Simulation summary

Within HSE06-D3(BJ)//r2SCAN+rVV10, a neutral Y atom on Ga's site in Ga-adatom-stabilized clean GaN(0001̄)-(2×2) surface (lateral cell area of 1.05 nm²) (remark: r2SCAN+rVV10 missed its lab check) is found to have a segregation energy from the sixth atomic layer to an adatom's place (negative if favourable) of -2.64 eV, a segregation energy from the sixth atomic layer to the second atomic layer (negative if favourable) of -2.31 eV and a segregation energy from the sixth atomic layer to the fourth atomic layer (negative if favourable) of -0.07 eV.